{"compound": "MgAg2Sn", "space_group": "#123", "method": "HSE", "remark": "without LO-TO splitting", "maximum zone-center phonon frequency (no LO-TO splitting) [cm^-1]": 218}
{"compound": "In3Ga2AlP6", "space_group": "#6", "method": "PET-OMat-S (machine-learned potential)", "remark": "without LO-TO splitting", "maximum zone-center phonon frequency (no LO-TO splitting) [cm^-1]": 421}